Computed values

Within r2SCAN+rVV10, the reaction O-SiMe3* + N2O → O-SiMe2(OMe)* + N2 (oxidant's insertion; following O-H* + SiMe3(NMe2) → O-SiMe3* + HNMe2; the grafted Si is bonded to one O of the surface) on hydroxylated α-cristobalite SiO₂(101) with 4.9 single silanols per nm² (1.63 nm² simulation cell) is found to have a R(Si-O) in the transition-state geometry, new bond of 2.01 angstrom, a R(C-O) in the transition-state geometry, new bond of 2.14 angstrom, a R(Si-C) in the transition-state geometry, bond broken of 2.02 angstrom, a R(O-N) in the transition-state geometry, bond broken of 1.54 angstrom and a lower bound on the size of the imaginary frequency along the reaction coordinate at the TS of 812 cm-1.